Computed values

According to PBEsol, Rb2MgMnF6 [Fm-3m] (FM) (remark: doubtful) has a hole mass (harmonic mean over directions) of 6.419 m_e. At the r2SCAN level, La2Rh2PdGa3 [Amm2] shows a density of 8.073 g/cm³, a mean distance to the nearest neighbour of 2.662 Å, a lattice constant a of 4.409 Å, a lattice constant b of 4.232 Å, a lattice constant c of 17.62 Å and a mean distance from the Ga site to its first shell of neighbours of 2.512 Å. According to PBEsol, TaRh2 [Immm] has a density of states within about 0.2 eV of the Fermi level of 1.056 states/eV per atom and a mean Fermi velocity of 3.202 10⁵ m/s. At the HSE06+D3 level, C4H8N2O2Se [P-1] (at 3 GPa) shows a calculated smallest direct gap of 3.305 eV and a hole mass (harmonic mean over directions) of 2.717 m_e. According to PET-MAD-S 1.6+D3(BJ) (machine-learned potential), C6H14P4O4Te2 [P-1] ((001) in-plane biaxial strain of +1.2%) has a volume of 14 Å³/atom. At the PET-OMAD-S (machine-learned potential) level, Y3ZrRh4 [P4/mmm] (remark: without LO-TO splitting) shows a highest zone-center phonon frequency of 215 cm-1. At the PBEsol+DMFT level, Co2VSi2 [I4/mmm] shows a largest lasting moment of a d shell in the paramagnet of 0.744 μB, a largest instantaneous moment of a d shell of 2.085 μB and a mass enhancement of the quasiparticles of 1.620. According to AM05, NaLiHgTe2 [I-4m2] (remark: doubtful: the cell is unstable against strain in DFT) has an elastic constant C11 of 52.34 GPa, an elastic constant C12 of 7.05 GPa, an elastic constant C13 of 12.11 GPa, an elastic constant C33 of 54.77 GPa and an elastic constant C44 of -7.68 GPa. At the LDA level, Rh3Ni [P63/mmc] shows a density of states within about 0.2 eV of the Fermi level of 1.710 states/eV per atom, a spin polarisation near the Fermi level of -4.35 % and a largest spin moment on one atom of 0.792 μB. At the HSE06 level, HfAsO4F [C2/m] shows a formation energy of -2.6 eV/atom. According to PBEsol, CrSe [I-4m2] has a calculated band gap of 0.0 eV. According to rVV10, C10F8 [P21/c] (+2.4% strain applied along the [010] axis) has a lattice constant a of 8.994 Å, a lattice constant b of 6.196 Å, a lattice constant c of 8.586 Å, a density of 2.091 g/cm³, a mean distance to the nearest neighbour of 1.358 Å and a shortest distance from C to its first shell of neighbours of 1.344 Å.